DFT results

Crystal, Case, Theory, Remark, Result
a-InGaZnO4 obtained at a quenching rate of 3 K ps⁻¹, "O atom (bonded to 1 In, 1 Ga and 1 Zn; 3.84 Å from the defect) at an O vacancy holding two H (charge +2; as one H on metal and a hydroxyl; the missing O was bonded to 1 In, 1 Ga and 1 Zn; nearest metals In at 2.0 Å, Ga at 2.0 Å, Zn at 2.5 Å, Zn at 2.9 Å and Ga at 2.9 Å)", HSE06 on r2SCAN geometries, such values missed their lab check; a learned potential made the glass, ¹⁷O quadrupole coupling constant (C_Q) 4.23 MHz
free-standing (110) slab of tetragonal (P42/nmc) HfO2 with 6 cation layers, "top and bottom surfaces each with 1 additional O bonded as peroxide per 26 Å² in-plane cell, indices in the 3.6 × 3.6 × 5.2 Å basis", r2SCAN+rVV10, not checked against measurements; it may have no barrier to the lower form; only metastable, "specific surface energy (mean of both faces, relative to the crystal and free O2 at 0 K) 2.1 J/m²; formation energy relative to monoclinic P21/c bulk and gas-phase O2 at 0 K 704.8 meV per cation; ΔE above the lowest-energy configuration found for the same film 159 meV per cation; abs. face-to-face vacuum-level offset 0.00 eV"